First-principles data

atomic O adsorbed on a free monolayer of MoS2 (coverage 0.72 per nm²) was studied in r2SCAN+rVV10, where its adsorbate charge state from Bader charge analysis (net charge, electron gain negative) equals -1.22 e, its vacuum level shift upon adsorption equals 0.28 eV and its absolute net spin population of the adsorbate from Hirshfeld analysis equals 0.00 Bohr magnetons. the ligand-exchange pathway from In(CH₃)₃ + Al(CH₃)₂Cl to In(CH₃)₂Cl + Al(CH₃)₃ in the gas phase was studied in PW6B95-D3(BJ)//ωB97X-D3(BJ) (remark: not checked against measurements), where its H(products) − H(reactants) at 298 K equals 8.2 kJ mol⁻¹. An In atom (neighbours O at 2.12, 2.13, 2.27 and 2.34 Å; H at 1.69 Å; nearest metal In at 3.23 Å; 1.69 Å from the defect) at interstitial H (charge -1; as H on metal; nearest metals In at 1.7 Å, Ga at 2.3 Å, In at 3.0 Å, Ga at 3.2 Å and Ga at 3.2 Å) in non-crystalline In-Ga oxide of metal composition In:Ga = 3:1 was studied in r²SCAN (remark: not checked against measurements; a learned potential made the glass; the structure isn't a minimum in HSE06; usually not the lowest form at this charge; includes a lasting rearrangement of the glass; without the cell's charged background, about 0.2 eV higher per unit of positive charge; with the core hole its sign may differ), where its initial-state In 1s core-level binding energy shift relative to the In average in the defect-free film equals 0.22 eV and its In 1s binding energy shift in the initial-state approximation, relative to the same atom without the defect equals -0.35 eV. A Si atom (in a molecule with no bond to the surface; bonded to 3 O and C) of intact adsorbed (3-aminopropyl)triethoxysilane on hydroxylated α-cristobalite SiO₂(101) (single silanols, 4.9 OH/nm²) (coverage 0.61 per nm²) was studied in PBEsol ΔSCF on r2SCAN+rVV10 geometries (remark: its lab check passed, but had no case like this), where its Si 2p3/2 XPS binding energy referred to the vacuum level of the surface before adsorption and calibrated to a single measured peak equals 107.08 eV and its Si 2p3/2 core-level shift with respect to the substrate line equals -1.32 eV. Within r²SCAN, an O atom (bonded to 2 In, 1 Ga and 1 Zn; 3.19 Å from the defect) at an O vacancy holding two H (charge 0; as two H on metals; the missing O was bonded to 3 In and 1 Zn; nearest metals In at 2.1 Å, In at 2.3 Å, Zn at 2.3 Å, In at 2.4 Å and Zn at 2.9 Å) in amorphous-phase InGaZnO₄ (remark: such values missed their lab check; a learned potential made the glass; includes a lasting rearrangement of the glass) is found to have a ¹⁷O QCC (C_Q) of -2.74 MHz and an EFG tensor asymmetry of 0.62. A Si atom (in C3H9Si; bonded to 3 C, and to Si of the surface) of the adsorbed product of the step SiMe3Cl → SiMe3* + Cl* on adsorbate-free Si(100) with buckled Si-Si dimers in a p(2×2) arrangement (coverage 0.85 per nm²) was studied in HSE06 ΔSCF on r2SCAN+rVV10 geometries (remark: its lab check passed, but had no case like this; the product may have lower forms), where its Si 2p3/2 XPS binding energy referred to the vacuum level of the surface before adsorption and calibrated to a single measured peak equals 104.83 eV and its Si 2p3/2 core-level shift with respect to the substrate line equals 0.54 eV. orthorhombic Ba₇Al₄Ge₉ (#42) (r2SCAN structure, axes c < a < b) was studied in HSE06 + Boltzmann transport with a constant relaxation time (remark: the same calculation in r2SCAN missed its lab check on Hall coefficients for a constant mean free path; so anisotropic that a polycrystal's value can lie far from the mean), where its normal Hall coefficient at 295 K (low field along a, negative for n-type conduction) equals 5.93 ×10⁻¹⁰ m³/C, its ordinary low-field Hall coefficient R_H for B ∥ b at 295 K (negative for electrons) equals 1.99 ×10⁻¹⁰ m³/C, its low-field ordinary Hall coeff. (295 K, B ∥ c, n-type negative) equals -47.1 ×10⁻¹⁰ m³/C and its direction-averaged initial slope dρ_H/dB of the ordinary Hall resistivity at 295 K (negative if electron-like) equals -13.0 ×10⁻¹⁰ m³/C. the FeH(CO)₂ + H⁻ channel of DEA to gaseous FeH₂(CO)₂ was studied in PBE0-D3(BJ)//ωB97X-D3(BJ) (remark: not checked against measurements; a ground state's spin is unsure), where its minimum energy thermochemically required for the reaction at 0 K equals 1.87 eV. Within transition-state theory on optB88-vdW//r2SCAN+rVV10, the reaction Hf(NMe2)4 → Hf(NMe2)3* + NMe2* (Hf(NMe2)4 = tetrakis(dimethylamido)hafnium) at a full inhibitor layer of 1,3-dimethylimidazol-2-ylidene (bound by IMe → C5H7N2* + ½ H2; 3.8 per nm²) on clean Ru(0001) surface (1.57 nm² cell, gas at 10 Pa) (remark: not checked against measurements; from a constrained structure, not a true saddle; the final products' energy is unknown; with estimated vibrations) is found to have a log10 of the net turnover frequency in s⁻¹ at 150 °C, neglecting competing reactions of -83.8, a log10 of the net turnover frequency in s⁻¹ at 250 °C, neglecting competing reactions of -69.1 and a log10 of the net turnover frequency in s⁻¹ at 350 °C, neglecting competing reactions of -59.1. the elementary step SiH₂OH* + * → SiH₂* + OH* on W(110) was studied in RPBE//rev-vdW-DF2 (remark: not checked against measurements), where its energy change of the surface reaction, each species adsorbed on its own equals 0.06 eV. an unsaturated Si bond with three Si back-bonds near the SiO₂/Si₀.₇₅Ge₀.₂₅(001) interface, Si₀.₇₅Ge₀.₂₅ being strained to Si (0.8 Å into the Si0.75Ge0.25 from interface 2, total charge +1, reaction: Si-H + H on an anion → bare Si + H2) was studied in HSE06 + transition-state theory with a kT/h prefactor (remark: one path at one site in one model; the H2 is bound to the site; the reactants have a lower arrangement; this method missed its lab check), where its log₁₀ of the forward reaction rate (s⁻¹) including zero-point energy at 125 °C equals 11.0 and its log₁₀ of the forward reaction rate (s⁻¹) including zero-point energy at 400 °C equals 12.0. Within PBE0-D3(BJ) on r2SCAN+rVV10 geometries, the reaction Si-Si + NH3 → Si-NH2 + H-Si of one molecule with one Si-Si bond in a-Si:H with 10 at.% H (H₁₂Si₁₀₈ model) (lowest found in a search over such bonds) (remark: the same calculation in r2SCAN+rVV10 missed its lab check on reaction energies; a learned potential made the glass; some cells of the glass have a lower form; the energy may include a settling of the glass) is found to have an energy change on reaction, starting from the free gas and the gas-free glass (negative when favoured) of -1.63 eV. A Si dangling bond (backed by three Si, a centre of the Pb family) near the interface of SiO₂ on Si(001), model 2 (1.2 Å into the Si from interface 2, total charge 0, reaction: Si-H + HF → Si-F + H2) was studied in HSE (remark: one path at one site in one model; more than one step, with one saddle converged; the products have a lower arrangement; not checked against measurements), where its reverse energy barrier equals 1.88 eV. the reaction SiClI2* → SiI2* + Cl* on Si-terminated IrSi(011) (axes b < a < c) was studied in optB88-vdW//rev-vdW-DF2 (remark: the same calculation in rev-vdW-DF2 missed its lab check; the saddle has no imaginary mode on a rigid slab), where its forward activation barrier from the adsorbed reactant equals 0.13 eV. the reaction NbH3Cp2* → NbH2Cp2* + H* on Si-terminated NbSi2(10-12) precovered with 4.9 I per nm² (2.05 nm² cell) was studied in optB88-vdW//rev-vdW-DF2 (remark: the same calculation in rev-vdW-DF2 missed its lab check on clean surfaces' barriers; the barrier may be far too high, as the path may not begin at the reactant's lowest pose; the layer rearranges into a higher form than its reference, and a lower one may exist), where its saddle-point energy with respect to the gaseous reactant equals 0.67 eV and its transition-state energy relative to that on the clean surface, both referenced to the gas phase equals 1.80 eV. an intermediate in the insertion reaction RhH(CO)₄ + SiH₂ → Rh(SiH₃)(CO)₄ in the gas phase (singlet, with both the old and the new bonds) was studied in ωB97X-D3(BJ), where its length of the Rh–H bond that is cleaved in the reaction equals 1.87 Å, its MBO of the Rh–H bond that breaks in the reaction equals 0.37, its Rh–Si separation for the bond created by the reaction equals 2.86 Å, its MBO of the Rh–Si bond that forms in the reaction equals 0.44, its Si–H separation for the bond created by the reaction equals 1.63 Å and its MBO of the Si–H bond that forms in the reaction equals 0.55.